Simulation summary

According to SevenNet-0 (machine-learned potential), pyrochlore Lu2Zr2O7 [Fd-3m, #227] has a longitudinal speed of sound in a polycrystal of 6.181 km/s, a transverse speed of sound in a polycrystal of 3.348 km/s and an elastic Debye temperature of 473.0 K.

According to SevenNet-l3i5 (machine-learned potential), Cu3Si4O12 [Im-3, #204] has a longitudinal speed of sound in a polycrystal of 8.986 km/s, a transverse speed of sound in a polycrystal of 5.239 km/s and an elastic Debye temperature of 846.6 K.

According to MACE-MPA-0 (machine-learned potential), NaCl-type neodymium monosulfide has a longitudinal speed of sound in a polycrystal of 4.646 km/s, a transverse speed of sound in a polycrystal of 2.474 km/s and an elastic Debye temperature of 286.0 K.

At the GGA-PBEsol level, zinc blende mercury sulfide shows a longitudinal speed of sound in a polycrystal of 3.273 km/s, a transverse speed of sound in a polycrystal of 1.442 km/s and an elastic Debye temperature of 164.7 K. Experimentally, HgS (cinnabar, P3121) has a longitudinal speed of sound of 2.4 km/s and a transverse speed of sound of 1.27 km/s. Experimentally, HgS (phase not stated) has a Debye temperature of 152 K (calorimetric, extrapolated to 0 K).

At the PET-OMat-S (machine-learned potential) level, MnCo2 [Fd-3m] shows a longitudinal speed of sound in a polycrystal of 5.380 km/s, a transverse speed of sound in a polycrystal of 2.570 km/s and an elastic Debye temperature of 372.8 K.

At the MACE-MPA-0 (machine-learned potential) level, TiMoCo4 [F-43m, #216] shows a longitudinal speed of sound in a polycrystal of 5.471 km/s, a transverse speed of sound in a polycrystal of 2.677 km/s and an elastic Debye temperature of 388.3 K.

According to EAM (force field), MgAg2 [Fd-3m, #227] has a longitudinal speed of sound in a polycrystal of 4.113 km/s, a transverse speed of sound in a polycrystal of 2.007 km/s and an elastic Debye temperature of 249.2 K.

At the SevenNet-l3i5 (machine-learned potential) level, L12 Ni3Pd shows a longitudinal speed of sound in a polycrystal of 5.271 km/s, a transverse speed of sound in a polycrystal of 2.543 km/s and an elastic Debye temperature of 370.3 K.

According to LDA, In4AlP4As [Imm2] has a longitudinal speed of sound in a polycrystal of 5.028 km/s, a transverse speed of sound in a polycrystal of 2.732 km/s and an elastic Debye temperature of 313.2 K.

According to PET-OMAD-S (machine-learned potential), LiAg7 [Fm-3m] (on the lattice of LiPd7) has a longitudinal speed of sound in a polycrystal of 5.036 km/s, a transverse speed of sound in a polycrystal of 2.368 km/s and an elastic Debye temperature of 327.5 K.

According to r²SCAN, TiCo2Bi [Fm-3m, #225] (remark: doubtful: the cell is unstable against strain in DFT) has a longitudinal speed of sound in a polycrystal of 4.538 km/s, a transverse speed of sound in a polycrystal of 2.326 km/s and an elastic Debye temperature of 314.2 K.

According to PET-OMAD-S (machine-learned potential), AuCd3 [Pm-3m, #221] has a longitudinal speed of sound in a polycrystal of 2.697 km/s, a transverse speed of sound in a polycrystal of 0.738 km/s and an elastic Debye temperature of 93.87 K.